DFT results

According to DFT (PBEsol), HfZrC₂ (#166) has a cell volume per atom of 12.5 Å³ per atom.
At the DFT (PBEsol) level, Ta₃NbIr₄ (#139) shows a cell volume per atom of 15.6 Å³ per atom.
According to TPSS, Ni2IrCuAl2 (P-4m2) (remark: doubtful: it includes the strain energy of another functional's geometry) has a ΔH_f of -0.03 eV per atom.
At the DFT (PBE) level, Pb₂TiZrO₆ (#25) shows a calculated bandgap of 2.40 eV.
According to HSE06@PBE, SnGe₃Se₃Te (#6) (+5.4% shear strain between [100] and [010]) has a calculated minimum direct energy gap of 0.826 eV.
At the DFT (PBEsol) level, Pt₂Ni₂SiGe₃ (#6) (-1% biaxial strain in the (001) plane) shows a lattice constant a of 5.385 angstrom, a b-axis lattice constant of 3.521 angstrom, a length of lattice vector c of 6.012 angstrom, a calculated density of 10.98 g/cm³, an average nearest-neighbour interatomic distance of 2.359 angstrom and a minimum distance from Ni to its nearest neighbors of 2.260 angstrom.
According to optB88-vdW, BiSbO₂Te₂ (#65) has an electronic DOS in a window of about ±0.2 eV centered on the Fermi energy of 0.380 states/eV per atom.
At the EAM (force field) level, CoNiCuAl₃ (#63) (at 9 GPa) shows a cell volume per atom of 12.4 Å³ per atom.
According to PBE+U, Ba₃V₂P₄O₁₈ (#2) has a ΔH_f of -2.94 eV per atom.
According to SevenNet-0 (machine-learned potential), Sb2Ga2PAs3 (Cm) has a cell volume per atom of 25.4 Å³ per atom.
According to r2SCAN meta-GGA, B13Ge2 (R-3m) has a lowest zone-centre optic mode frequency (negative when imaginary) of -237.8 cm-1.
According to DFT (PBEsol), Tl₂ClI (#166) has a ΔH_f of -0.89 eV per atom.